First-principles data

ωB97M-V without VV10//ωB97X-D3(BJ) gives gaseous MoCl(NCMe)2 (name: bis(acetonitrile)chloromolybdenum) (remark: not checked against measurements) a mean static electronic polarizability volume α′ of 17.1 Å3. optB88-vdW//rev-vdW-DF2 predicts that Cp adsorbed on Al-terminated D023-ZrAl3(110) (remark: the same calculation in rev-vdW-DF2 missed its lab check) has a formation energy referenced to gas-phase CH₄ and H₂ of 4.82 eV. DD-PBE0 on HSE06 geometries predicts that the Ge_Si–Hf_Si complex in beta-Si₃N₄ [No. 176] (charge -1, spin 1/2, about C1 symmetry, nucleus: Si with 4 N at 1.68 to 1.78 Å, 2.89 Å from the atom with the most spin, the higher in isotropic coupling's size of 2 such) (remark: this charge is never the stable one; the isotropic part lacks core polarization) has an isotropic part of the ²⁹Si hyperfine tensor of 1.95 MHz and an anisotropic part b of the silicon-29 hyperfine interaction (where A∥ = a + 2b) of -6.75 MHz. HSE06-D3(BJ)//r2SCAN+rVV10 predicts that the reaction CCl4(g) → CCl3* + Cl* (dissociative adsorption; CCl3 goes to the As atom and Cl to the Ga atom) at a threefold atom at the trench's edge and the dimer atom that it bears (bare Ga and bare As) on clean (001) surface of GaAs in the β2(2×4) structure (surface supercell of 2.55 nm²) (remark: not checked against measurements; a carrier lies partly on the slab's underside) has an adsorption energy prior to reaction, negative for binding of -0.66 eV and an energy change on going from the separated reactants to the product of -2.46 eV. LAK ΔSCF on r2SCAN geometries predicts that an O atom (neighbours Ga at 1.94 Å (which has 5 O), In at 2.14 Å (6 O), Zn at 2.14 Å (4 O), In at 2.17 Å (6 O); 4.0 Å from the defect) at an O vacancy holding one H (charge +1; as H on metal; the missing O was bonded to 2 Ga and 1 Zn; nearest metals Ga at 1.7 Å, Ga at 1.7 Å, Zn at 2.6 Å, Ga at 3.5 Å and Zn at 3.5 Å) in amorphous oxide with a metal composition of In:Ga:Zn = 2:3:1 (remark: not checked against measurements; a learned potential made the glass; includes a lasting rearrangement of the glass; without the cell's charged background, about 0.2 eV higher per unit of positive charge) has a ΔBE(O 1s) relative to the O mean in the defect-free film of -0.10 eV. rev-vdW-DF2 on r2SCAN+rVV10 geometries predicts that one H2 molecule in La₂Si₂O₇ in the amorphous state (remark: not checked against measurements; a learned potential made the glass; in some cells a lower path may be missing, or the barrier is only a lower bound for its path, or a structure isn't fully relaxed, or the top is approximate, as no saddle converged) has a median permeation barrier over 5 cells (highest point on the lowest-barrier path through the glass, relative to the free gas) of 1.06 eV and a median diffusion barrier over 5 cells (highest point on the lowest-barrier path through the glass, relative to the lowest-energy site) of 1.10 eV. DFT-HSE06 gives La_Si near the interface of SiO₂ with the polar (0001) and (000-1) faces of 4H-SiC (0.9 Å into the 4H-SiC from interface 2, the C face, (000-1), of 4H-SiC against SiO2, at a site bonded to 4 C, Fermi level at the VBM of 4H-SiC, against double hcp La and Si) (remark: one site in one model; includes a wider rearrangement of the stack; a hybrid's energy for a metal is a doubtful reference; not checked against measurements) a ΔEf, charge state +1 of 3.99 eV, a ΔEf, charge state 0 of 4.79 eV and a ΔEf, charge state -1 of 6.64 eV. transition-state theory with Eckart tunneling on ωB97M-V//ωB97X-D3(BJ) predicts that the gas-phase reaction SiBr₃OH + H₂O → SiBr₂(OH)₂ + HBr (remark: this method missed its lab check on rates; part of the path wasn't followed, so the barrier may be higher) has a common logarithm of the high-pressure limiting rate coefficient in cm³ molecule⁻¹ s⁻¹ at 100 °C of -22.3, a common logarithm of the high-pressure limiting rate coefficient in cm³ molecule⁻¹ s⁻¹ at 200 °C of -20.6, a common logarithm of the high-pressure limiting rate coefficient in cm³ molecule⁻¹ s⁻¹ at 300 °C of -19.5 and a common logarithm of the high-pressure limiting rate coefficient in cm³ molecule⁻¹ s⁻¹ at 400 °C of -18.7. optB88-vdW//rev-vdW-DF2 predicts that AlH2(iPr-amd) adsorbed on Al-terminated NiAl(100) (iPr-amd: N,N'-diisopropylacetamidinate) (remark: the same calculation in rev-vdW-DF2 missed its lab check; some starts fell apart, so it may be short-lived) has an adsorption energy E_ads (negative = bound) of -3.15 eV and an E_form using solid Al and CH₄, NH₃ and H₂ gases as references of 2.78 eV. dielectric-dependent range-separated hybrid r2SCAN predicts that Ti on Mo's site beside a vacancy of Te in free-standing monolayer 2H-MoTe2 (remark: such values missed their lab check) has an ε(2+/+) − Ev of -0.19 eV, an Ec − ε(2+/+) of 2.09 eV, a Fermi-level position of the +2/+1 charge-state transition, with the vacuum level as zero of -5.59 eV, an ε(+/0) − Ev of 0.51 eV and an Ec − ε(+/0) of 1.39 eV. r2SCAN+rVV10 gives the etch step (*Si)2(*SiCl)GeCl + Cl(g) → (*Si)(*SiCl)GeCl2 + *Si• (Cl• breaking the Ge-Si back bond, from the Ge side) on Cl-terminated Si₀.₅Ge₀.₅(100)-(2×1) surface with one Cl per dimer atom (1.22 nm² cell, Ge site starting with one 2.16 Å bond to Cl and 2.40, 2.41 and 2.46 Å bonds to Si) (remark: its electronic state is in doubt; one random arrangement of the alloy; without the halogen atom's spin-orbit coupling) a change in zero-point energy from the separated reactants to the product of 0.02 eV. B3LYP-D4/C-PCM predicts that the third transition state in the aqueous cleavage of the Ta-O bond of TaO(OH)2-OTaO(OH)2 (a cluster model of Ta2O5) by H3PO4 (4 further explicit waters, etchant at 1 mol/L, a path on which the metal first binds the new group; at this point: H transfer) has a tantalum–oxygen separation along the bond to the leaving group of 2.029 Å and a modulus of the imaginary frequency ωi of 770 cm⁻¹. RPBE//r2SCAN+rVV10 predicts that the etch step I2(g) → I (on a further Si) + I (on a further Si), with the surface's Si-Si parted, and Si-H formed (the first reaction of I2 near the Si-Si back bond of (*Si)(*SiH)2SiI) on H/Si(110) at a coverage of one H on every top-layer Si atom (in-plane cell area of 1.25 nm²) (remark: r2SCAN+rVV10 missed its lab check on barriers; a lower path may exist; another bond may react more easily) has an Ea (from the adsorbed state) of 1.69 eV, an ETS (relative to separated reactants) of 1.67 eV and a backward activation energy Ea,b of 0.11 eV. rev-vdW-DF2 predicts that the SiH₂I₂* → SiH₂I* + I* step on Si-terminated NbSi₂(101̄2) at a CH₃O precoverage of 7.8 nm⁻² (A = 1.53 nm²) (remark: this method missed its lab check on clean surfaces' barriers; the saddle has no imaginary mode on a rigid slab; the surface itself rearranges; the layer rearranges into a higher form than its reference, and a lower one may exist; any barrier to entering the layer is left out) has a transition-state energy referenced to the vapor-phase reactant of 2.47 eV. RPBE gives diffusion of the interstitial H along the Σ3 (111)[1-10] symmetric tilt grain boundary in fluorite NiSi2 (remark: not checked against measurements) a [11̄0] migration barrier of 0.57 eV, a [112̄] migration barrier of 0.57 eV, a lowest activation energy for migration along the boundary minus that in the bulk of 0.40 eV and a migration barrier in the easiest direction minus the bulk's, plus the segregation energy of -0.98 eV. DD-PBE0 on HSE06 geometries predicts that Sn on Si's site next to interstitial Li in alpha-quartz SiO2 [P3221] (charge 0, spin 1/2, about C1 symmetry, nucleus: Si with 4 O at 1.59 to 1.62 Å, 3.22 Å from the atom with the most spin) (remark: the isotropic part lacks core polarization) has an isotropic part of the ²⁹Si hyperfine tensor of -3.83 MHz and an anisotropic part b of the silicon-29 hyperfine interaction (where A∥ = a + 2b) of -1.28 MHz. LAK on r2SCAN geometries predicts that an O atom (bonded to 2 Ga and 1 Zn; 3.04 Å from the defect) at an O vacancy holding two H (charge +2; as one H on metal and a hydroxyl; the missing O was bonded to 3 Ga; nearest metals Ga at 1.8 Å, Ga at 2.0 Å, Ga at 2.2 Å, Ga at 3.1 Å and Zn at 3.6 Å) in amorphous Ga-Zn oxide (Ga:Zn = 5:1) (remark: such values missed their lab check; a learned potential made the glass) has a C_Q (e²qQ/h) of ¹⁷O of 5.63 MHz. DFT-r2SCAN gives an O atom (bonded to 2 In, 1 Ga and 1 Zn; 3.24 Å from the defect) at an O vacancy holding one H (charge -1; as H on metal; the missing O was bonded to 2 Ga and 1 Zn; nearest metals Ga at 1.4 Å, Zn at 1.9 Å, Ga at 2.3 Å, Ga at 3.0 Å and Zn at 3.4 Å) in InGaZnO₄ in the amorphous state (remark: such values missed their lab check; a learned potential made the glass; it may ionize in a larger cell; metals trap two of the electrons, and in HSE06 such forms are almost never as stable as charge +1) a C_Q (e²qQ/h) of ¹⁷O of 1.96 MHz and a ηQ of 0.47. DFT-r2SCAN predicts that a Zn atom (bonded to 4 O; 3.90 Å from the defect) at interstitial H (charge -1; as H on metal; nearest metals Ga at 1.6 Å, In at 1.9 Å, Zn at 2.7 Å, Zn at 3.0 Å and Ga at 3.2 Å) in amorphous In-Ga-Zn oxide (In:Ga:Zn = 2:1:3) (remark: not checked against measurements; a learned potential made the glass; usually not the lowest form at this charge; without the cell's charged background, about 0.2 eV higher per unit of positive charge; with the core hole its sign may differ) has an initial-state Zn 1s core-level binding energy shift relative to the Zn average in the defect-free film of -0.20 eV and an initial-state ΔBE(Zn 1s) vs. the same atom without the defect of -0.08 eV. LC-ωPBE-D3(BJ)/SMD//B3LYP-D4 gives the aqueous cleavage of the Si-Si bond of SiHF2-SiH3 (a cluster model of silicon) by water (helped by NH3) (3 further explicit waters, etchant at 1 mol/L, associative path) (remark: this method missed its lab check; the change with temperature is unreliable) a log₁₀(k_TST/s⁻¹) per bond (80 °C, [etchant] = 1 M) of 2.5. binary-encounter-Bethe (BEB) theory on G0W0 levels//ωB97X-D3(BJ) predicts that gaseous Nb(O)Me2 (name: dimethyloxoniobium) (remark: not checked against measurements) has a total electron impact ionisation cross-section at 8 eV of 0.0332 Å², a total electron impact ionisation cross-section at 10 eV of 0.275 Å², a total electron impact ionisation cross-section at 12 eV of 0.926 Å², a total electron impact ionisation cross-section at 15 eV of 2.62 Å², a total electron impact ionisation cross-section at 20 eV of 5.80 Å² and a total electron impact ionisation cross-section at 30 eV of 9.92 Å². DFT-r2SCAN predicts that an O atom (bonded to 3 In and 1 Zn; 3.19 Å from the defect) at an O vacancy (charge 0; the missing O was bonded to 2 In and 1 Zn; nearest metals In at 1.7 Å, In at 1.9 Å, Zn at 2.0 Å, Zn at 2.9 Å and Ga at 3.6 Å) in amorphous oxide with a metal composition of In:Ga:Zn = 2:1:2 (remark: such values missed their lab check; a learned potential made the glass) has a C_Q (e²qQ/h) of ¹⁷O of 2.03 MHz and a ηQ of 0.88. r2SCAN+rVV10 gives a restructured surface of fluorine-containing amorphous HfO₂ following uptake of 6.7 HF per nm² (cell area 1.20 nm²) (remark: a rebuilt layer, which a real surface needn't reach; one patch of a glass that a learned potential made) an E_vac(modified) − E_vac(unmodified), each relative to the potential deep in the slab of -0.34 eV. harmonic transition-state theory on optB88-vdW//rev-vdW-DF2 predicts that the reaction Ir(EtCp)(chd)* → Ir(cyclo[C(CHCH3)CHCHCHCH])(chd)* + H* on Ir(111) (chd: 1,3-cyclohexadiene) (remark: the same calculation in rev-vdW-DF2 missed its lab check on barriers; an adsorbate's ring lies on the surface, and has nearly left its metal) has a log10 of the site-normalized backward rate constant in s⁻¹ at unit coverages, 300 °C of -15.7. r2SCAN+rVV10 gives an As dangling bond with one As, one Ga and one In back-bond near the Al₂O₃/As-terminated In₀.₅Ga₀.₅As(001) interface (1.4 Å into the In0.5Ga0.5As from interface 2, the lower As-terminated (001) face of In0.5Ga0.5As against Al2O3, total charge 0, reaction: among the atoms of As• + H2S, a step that forms As-S) (remark: one path at one site in one model; not checked against measurements) a ΔEFS vs. DB⁰ + H₂S(g) of -0.85 eV. PBE0-D3(BJ) on r2SCAN+rVV10 geometries predicts that the reaction Y-O + NH3 → Y-NH2 + H-O of one molecule with one Y-O bond in Y₂O₃ in the amorphous state (for one 2.12 Å bond chosen for a low-energy transition state, attacked Y bonded to 5 O, leaving O bonded to 4 Y at 96°, 98° and 160° to that bond) (remark: a learned potential made the glass) has a calculated zone-center band gap of the bare supercell before adding the molecule of 5.94 eV and a calculated reactant-state energy gap of the cell at the Gamma point (molecule alongside) of 5.97 eV. PW6B95-D3(BJ)//ωB97X-D3(BJ) gives the gas-phase protolysis Ni(EtCp)2 + HI → Ni(EtCp)I + EtCpH (EtCpH: 1-ethylcyclopentadiene) (remark: the same calculation in ωB97M-V missed its lab check on activation energies) an enthalpy barrier at 298 K with respect to the free reactants on the triplet potential energy surface of 43.6 kJ mol⁻¹. harmonic transition-state theory on optB88-vdW//rev-vdW-DF2 gives the dissociation of adsorbed SiH₂Cl₂ into adsorbed SiH₂Cl and Cl on the I-covered, Si-terminated TaSi₂(101̄2) surface (6.5 I nm⁻²) (A = 1.53 nm²) (remark: the same calculation in rev-vdW-DF2 missed its lab check on clean surfaces' barriers; the layer rearranges into a higher form than its reference, and a lower one may exist; the search may have missed a lower arrangement of the layer) a log10 of the reactive uptake coefficient at 300 °C, excluding site blocking by the layer of -19.4. binary-encounter-Bethe (BEB) theory on G0W0 levels//ωB97X-D3(BJ) gives gaseous HfPh(OMe)3 (name: trimethoxo(phenyl)hafnium) (remark: not checked against measurements) an electron-impact ionization rate constant (Maxwellian EEDF, Te = 2 eV) of 1.2e-15 m³/s, an electron-impact ionization rate constant (Maxwellian EEDF, Te = 3 eV) of 8.4e-15 m³/s, an electron-impact ionization rate constant (Maxwellian EEDF, Te = 5 eV) of 5e-14 m³/s and an electron-impact ionization rate constant (Maxwellian EEDF, Te = 10 eV) of 2.4e-13 m³/s. rev-vdW-DF2 gives the band of the antisymmetric In-O stretch of O bonded to Hf and three In (mixed with the In-O stretch of O bonded to Hf and two In; one mode per cell) at the reacting site after the step HfCl4 → HfCl3* + Cl* on pristine bixbyite In₂O₃(111) (simulation cell of 1.8 nm²) (remark: not checked against measurements; the product may have lower forms; less sure, as it couples to atoms that were held) an IR intensity per cell with the field normal to the surface of 6.7 km/mol. HSE06+rVV10 on r2SCAN+rVV10 geometries predicts that one Ga atom on free-standing monolayer 1T-PtSe2 with two Se vacancies, one in each face and as close as they can be (remark: the same calculation in r2SCAN+rVV10 missed its lab check; may not be converged) has a depth of the deepest binding site below the free-atom energy (positive if bound) of 4.34 eV, an ETS (through-sheet penetration, free atom = 0) of -3.32 eV, a lowest-energy-site energy with respect to an adatom on the pristine monolayer of -2.62 eV and a transition-state energy for passing through the sheet, relative to an adatom on the pristine sheet of -1.59 eV. PBEsol ΔSCF on r2SCAN+rVV10 geometries predicts that a Cl atom (bonded to 3 Mo of the surface) of reacted SiH3Cl (split into SiH2 (on Mo), H (on Mo) and Cl (on Mo)) on bare Mo(110) (coverage 0.89 per nm²) (remark: not checked against measurements; other products may be lower) has a ΔBE(Cl 2p3/2) vs. Cl bonded to Si in SiH₃Cl(g) (adsorbate-free surface work function Φ added) of -2.11 eV.